DFT results

[HSE06] ScNbCo4 [F-43m], Pt_{Co} center, 1 in 16: density of states within about 0.4 eV of the Fermi level = 0.749 states/eV per atom
[HSE06] Ba2Al4Si3Ge [C222], Sn_{Si} center (5-fold site), 1 in 9: density of states within about 0.4 eV of the Fermi level = 0.265 states/eV per atom
[PBEsol] Nb2VWC3 [R3m], neutral Va_{V} center, 28-atom cell: density of states within about 0.4 eV of the Fermi level = 0.469 states/eV per atom
[r²SCAN+SOC] D022 TaAl3, Be_{Al} center (site 1 of 2), 1 in 27: density of states within about 0.4 eV of the Fermi level = 0.188 states/eV per atom
[r²SCAN+rVV10] TiPtS3Te [P3m1], As_{S} center (site 3 of 3), 8.33% As: density of states within about 0.4 eV of the Fermi level = 0.463 states/eV per atom
[PBEsol+SOC] antiperovskite MgCo3C [Pm-3m]: density of states within about 0.4 eV of the Fermi level = 0.953 states/eV per atom, largest spin moment on one atom = 0.388 μB, largest orbital moment on one atom, in size = 0.047 μB
[MS1] SrPt4B [P6/mmm]: density of states within about 0.4 eV of the Fermi level = 0.525 states/eV per atom
[r²SCAN+D3(BJ)-ATM] CaCu6Al6 [C2/m], neutral v_{Al} center (site 2 of 3), 26-atom cell: density of states within about 0.4 eV of the Fermi level = 0.324 states/eV per atom
[LDA] Sc3HfZr2Ru3Ir3 [Imm2]: density of states within about 0.4 eV of the Fermi level = 0.370 states/eV per atom
[LDA] β-Ti3Au [Pm-3n], Zn_{Ti} center, 1 in 24 (remark: doubtful: the average over energy may be far from the value at the Fermi level itself, and can even change the other way): density of states within about 0.4 eV of the Fermi level = 1.134 states/eV per atom
[SCAN] A15 Mo3Ge, neutral C_{i} center, 32-atom cell: density of states within about 0.4 eV of the Fermi level = 0.486 states/eV per atom
[r²SCAN+D3(BJ)] Ag3Cl4F2 [Imm2]: density of states within about 0.4 eV of the Fermi level = 0.639 states/eV per atom
[r²SCAN] TiFe2Al [Fm-3m], neutral Al_{Fe} center, 32-atom cell: density of states within about 0.4 eV of the Fermi level = 0.681 states/eV per atom, spin polarisation near the Fermi level = -65.42 %, net spin moment of the cell = 6.199 μB, largest spin moment on one atom = 1.444 μB
[r²SCAN+SOC] Ba2Ga3Sn5 [P-4m2], neutral v_{Sn} center (site 3 of 4), 30-atom cell: density of states within about 0.4 eV of the Fermi level = 0.404 states/eV per atom
[HSEsol] ScZnSn [Pnma], neutral Zn-on-Sn antisite, 24-atom cell: density of states within about 0.4 eV of the Fermi level = 0.422 states/eV per atom
[rev-vdW-DF2] MoAl4 [Cm], Bi substituting for Al (site 1 of 7), 8.33% Bi: density of states within about 0.4 eV of the Fermi level = 0.327 states/eV per atom